DFT results

monocalcium aluminate (space group No. 14) by DFT-r2SCAN → Λ50 at 300 K (phonon BTE, r2SCAN) 14.7 nm, 4ph scattering rate Γ_4ph normalised by the total rate for heat-carrying modes at 300 K (BTE with r2SCAN force constants) 12.0 %
Nd2HgO4 (space group C2/m) by DFT-HSE06 (remark: 4f levels left out) → calculated VBM–CBM gap 3.8 eV
Sc4Pt3Ga (space group Im-3m) by DFT-r2SCAN → ρ 9.68 g/cm^3, energy relative to competing phases 32 meV atom⁻¹, cohesion energy 5.65 eV atom⁻¹, DOS at the Fermi level 0.48 per eV per atom
InIr2Sr2 (11-1) surface (space group No. 15) by DFT-r2SCAN → surface energy per unit area 0.8 J/m^2
Ru4CoSi (space group No. 123) by DFT-r2SCAN → bulk modulus B0 280 GPa
potassium trimolybdate (space group No. 15) by r2SCANh → calculated VBM–CBM gap 4.7 eV
DyCsS2 (space group No. 194) by DFT-r2SCAN → formation enthalpy -2.1 eV atom⁻¹
Hf5Ge3 (112) surface (space group No. 140) by DFT-r2SCAN → surface energy per unit area 1.9 J/m^2
La3SiN4F (space group No. 62) by DFT-r2SCAN → formation enthalpy -2.1 eV atom⁻¹
AgAlTe2 (space group I-42d), carriers: electrons by a model fitted to full electron-phonon transport (PBEsol, on bands fitted to HSE06's, with spin-orbit coupling) → highest direction-averaged electron power factor (PF), modelled by a fit to full matrix elements 10 μW/(cm K²)
InZnAgSe3 (space group No. 8) by Boltzmann equation in r2SCAN+rVV10 → coherence fraction κC/(κP + κC) at 300 K in vdW-corrected r2SCAN 7.70 %, highest-to-lowest directional ratio of lattice thermal conductivity κl at 300 K obtained by solving the BTE with r2SCAN force constants 1.26, minimum over directions of the lattice thermal conductivity κl at 300 K from r2SCAN Boltzmann transport 1.26 W/(m K), average frequency-normalised phonon broadening at 300 K from r2SCAN including dispersion interactions 4.6 %, direction-averaged lattice contribution to the thermal conductivity at 300 K from Boltzmann transport theory at the r2SCAN level 1.38 W/(m K)
matlockite-type neodymium oxychloride by DFT-r2SCAN → bulk modulus B0 84 GPa